Formula; Symmetry; System; Method; Electron affinity [eV]
(110)-oriented SrCO3 surface; Pnma, no. 62; t_film = 11.2 Å; PBE0@PBE; 1.49